Simulation summary

BeIrOsB2 in P4/nmm
functional: r2SCAN
E_f: -0.34 eV/atom